crystal  symmetry  case  method  remark  result
bare (110)-oriented molybdenum surface  -  reacted PCl3 (split into P (on Mo) and 3 × Cl (on Mo)), coverage 0.89 per nm²  r²SCAN on r²SCAN+rVV10 geometries  other products may be lower  Φ (with adsorbate) 4.65 eV
beta-Ga2O3  C2/m  vacancy of O, on the O site with 3 Ga neighbours at a mean 1.91 Å, net spin 1 μB at charge +1 and 0 μB at charge 0, in a metastable form at charge 0  DD-r²SCAN  one charge is never the lowest (negative U)  ΔQ (+1/0) 3.94 amu^½ Å; largest shift in atomic position between the relaxed +1 and 0 charge states 0.32 Å
bare W(110)  -  reaction Hf(NMe2)4 → Hf(NMe2)3* + NMe2* (Hf(NMe2)4 = tetrakis(dimethylamido)hafnium) at a full inhibitor layer of diethyl sulfide (bound by Et2S → C2H5S* + C2H5*; 2.7 per nm²), 1.48 nm² cell, gas at 10 Pa  transition-state theory on r²SCAN+rVV10  not checked against measurements; the inhibitors move aside, over an unknown barrier; with estimated vibrations  log10 of the pre-exponential factor for the reaction from the adsorbed state in s⁻¹ at 250 °C 8.2; log10 of the forward rate constant from the adsorbed state (s⁻¹) at 250 °C -15.1
h-boron nitride  -  substitutional Ti impurity at the B site, with the pure elements as reservoirs  r²SCAN+rVV10 with HSE06 band edges  not converged with the cell's size; not checked against measurements  defect formation energy at mid-gap 2.99 eV; preferred defect charge q with the electron chemical potential at mid-gap 1 e
Sc-doped wurtzite GaN with Sc on 33.3% of cation sites, filling adjacent (0001) planes one after another  -  stress-free, Ga32Sc16N48 cell  hybrid DFT (HSE06)  -  a 3.287 Å; cell parameter c 5.280 Å
3C-carborundum  F-43m  Ni interstitial  DD-RSH-CAM  -  shortest Ni–C bond length, q = +2 1.93 Å; shortest Ni–C bond length, q = +1 1.95 Å; shortest Ni–C bond length, q = 0 1.98 Å
PtAl  P213  free-standing 0.59 nm diameter [111] nanowire, 16 atoms per repeat, as Al8Pt8, 300 K, current along the wire  RPBE on rescaled r²SCAN geometries  not checked against measurements; partly reconstructed from the ideal cut  ballistic conductance at -0.2 eV relative to the Fermi level 1.05 G₀; ballistic conductance at -0.1 eV relative to the Fermi level 1.00 G₀; ballistic conductance at +0.1 eV relative to the Fermi level 1.05 G₀; ballistic conductance at +0.2 eV relative to the Fermi level 1.74 G₀
fluorinated rutile GeO2(110), with 5.6 terminal F and 5.6 bridging F per nm²  -  etch step *GeF2 + HF(g) → *GeF2-F + H (on 1 O) (HF splitting its H-F bond), at a site with one Ge that starts bonded to O at 1.84, O at 1.84, O at 1.86, O at 1.86, F at 1.92 and F at 1.92 Å, 1.07 nm² cell  rev-vdW-DF2//r²SCAN+rVV10  not checked against measurements; other bonds change too; sensitive to the slab's thickness  ΔE‡ relative to the adsorbed reactants 2.11 eV; transition-state energy relative to the separated reactants 1.84 eV